Calculations on an O atom (bonded to 2 Ga and 2 Zn; 2.94 Å from the defect) at interstitial H (charge -1; as H on metal; nearest metals Zn at 1.7 Å, Ga at 1.7 Å, Ga at 2.8 Å, Ga at 3.0 Å and Ga at 3.4 Å) in amorphous gallium-zinc oxide (2:1 Ga:Zn) with r2SCAN (remark: such values missed their lab check; a learned potential made the glass; usually not the lowest form at this charge) yield an electric quadrupole coupling constant C_Q of the O-17 nucleus of 2.44 MHz and an EFG tensor asymmetry of 0.39.
With r2SCAN, we obtain for an O atom (bonded to 4 In; 3.80 Å from the defect) at interstitial H (charge +1; as a hydroxyl; nearest metals Zn at 2.5 Å, In at 2.6 Å, In at 2.6 Å, In at 2.7 Å and In at 3.1 Å) in amorphous In-Zn oxide (In:Zn = 1:1) (remark: such values missed their lab check; a learned potential made the glass; includes a lasting rearrangement of the glass) an electric quadrupole coupling constant C_Q of the O-17 nucleus of 2.53 MHz and an EFG tensor asymmetry of 0.47.
With r2SCAN, we obtain for an O atom (bonded to 3 Ga; 3.13 Å from the defect) at an O vacancy (charge +2; the missing O was bonded to 2 Ga and 1 Zn; nearest metals Ga at 1.7 Å, Ga at 2.0 Å, Zn at 2.3 Å, Ga at 2.6 Å and Ga at 2.7 Å) in amorphous gallium-zinc oxide (1:1 Ga:Zn) (remark: such values missed their lab check; a learned potential made the glass) an electric quadrupole coupling constant C_Q of the O-17 nucleus of 6.12 MHz and an EFG tensor asymmetry of 0.17.
With r2SCAN, we obtain for an O atom (bonded to 2 In and 1 Zn; to 3 In and 1 Zn without the defect; 2.72 Å from the defect) at interstitial H (charge -1; as H on metal; nearest metals In at 1.9 Å, In at 2.0 Å, Zn at 2.5 Å, In at 3.0 Å and In at 3.6 Å) in amorphous In-Ga-Zn-O (In:Ga:Zn = 10:1:1) (remark: such values missed their lab check; a learned potential made the glass; usually not the lowest form at this charge) an electric quadrupole coupling constant C_Q of the O-17 nucleus of 3.22 MHz and an EFG tensor asymmetry of 0.68.